Computed values

## In3BP4 in P-43m, cubic, under 1 GPa
GLLB-SC results
average electron effective mass: 0.27 m0

## arsenic, 2D sheet, in-plane uniaxial ε = +3%, ⊥ shortest lattice translation
DFT (PBEsol) results
average electron effective mass: 0.38 m0